DFT results

When Ag2In8Sn (space group P-1, no. 2) is calculated with r²SCAN, the heat of formation is 0.01 eV/atom. When K3Tl3VBr8 (space group R-3m) is calculated with HSE06, the theoretical direct band gap is 3.62 eV and the theoretical band gap with SOC is 3.42 eV. We ran r²SCAN on TiTa4W3 (space group Pmmm, no. 47) and found that its real part of the dielectric function at 633 nm is -2.3 and its ε″(633 nm) is 15. When VCl2·2H2O (space group C2/m) is calculated with HSE06, the theoretical direct band gap is 4.22 eV. When Pd8SbAs2 (space group C2/m, no. 12) is calculated with r²SCAN, the density of states at the Fermi energy is 0.33 per eV per atom. When La5MnOs3O16 (space group P-1, no. 2) is calculated with r2SCAN+U shifted to the HSE06 gap, the theoretical optical absorption onset relative to E_g is 0.41 eV, the lowest photon energy with direct absorption coefficient α_dir ≥ 10 μm⁻¹ is 2.45 eV, the α_direct at λ = 589 nm is 0.16 per μm and the ideal solar cell efficiency for a 0.5 μm thick absorber with direct absorption only is 14.6 %. When K4HgNp3O12 (space group Im-3m, no. 229) is calculated with r²SCAN, the magnitude of the Np spin magnetic moment with spin-orbit coupling is 0.89 Bohr magnetons. When Pd6BiSb2 (space group P-62m) is calculated with r²SCAN, the Drude plasma energy ħΩ_p is 5.27 eV, the rms Fermi velocity ⟨v_F²⟩^(1/2) is 5.39 ×10⁵ m/s, the resistivity–mean free path product (ρλ) is 11.7 ×10⁻¹⁶ Ω m², the min. plasma freq. is 4.54 eV, the maximum Drude plasma frequency is 5.60 eV and the figure of merit ρλ along the optimal transport axis is 10.9 ×10⁻¹⁶ Ω m². We ran r2SCAN+rVV10 on NaBeScTe3 (space group Cmcm, no. 63) and found that its ΔE_hull is 61 meV atom⁻¹, its cohesive energy is 3.82 eV/atom, its volumetric mass density is 4.74 g/cm³ and its spin-orbit-corrected formation energy per atom is -1.023 eV/atom. We ran r²SCAN on Zr2CuAu (space group Pmma, no. 51) and found that its average interband dielectric loss factor ε″ over the 800–2500 nm band is 20. We ran r2SCAN+rVV10 on CrAsS3 (space group Pnma, no. 62) and found that its ΔE_hull is 2 meV atom⁻¹, its cohesive energy is 3.82 eV/atom and its volumetric mass density is 3.81 g/cm³. When Nd2H2SeS (space group P-3m1, no. 164) is calculated with r2SCAN shifted to the HSE06 gap, the ordinary index n_o at 589 nm (E ⊥ c) is 2.89 and the real part of the refractive index for E ∥ c at 589 nm is 2.75.